DFT results

otherwise H-covered Si(001)-2×1, band of the antisymmetric Ge-H stretch of GeH3 bonded to Si (mixed with the antisymmetric Ge-H stretch of GeH3 bonded to Ge; 2 modes per cell) at the reacting site after the step Ge2H6(g) → GeH3* + GeH3* (at neighbouring atoms of two dimers in one row (bare Si and bare Ge)), 2.4 nm² cell
functional: rev-vdW-DF2
remark: the product may have lower forms
mean length of the stretching bonds: 1.542 Å

α-cristobalite SiO2(101) with 4.9 NH2 per nm², band of the Si-N stretch of NH2 bonded to Hf and Si (mixed with the motion of the slab's own bonds; 2 modes per cell) at the reacting site after the step N-H* + HfCl4 → N-HfCl3* + HCl, 1.6 nm² cell
functional: HSE06-D3(BJ)
remark: one of several forms of this termination; the product may have lower forms
mean length of the stretching bonds: 1.740 Å